## MoH2Cp2 adsorbed on Mo(321) precovered with 10.8 H per nm², 1.67 nm² cell
RPBE//rev-vdW-DF2 results
remark: the same calculation in rev-vdW-DF2 missed its lab check on clean surfaces; an adsorbate's ring lies on the surface, and has nearly left its metal; it may split as it lands
shift in adsorption energy vs. the clean surface (positive if weaker): 1.88 eV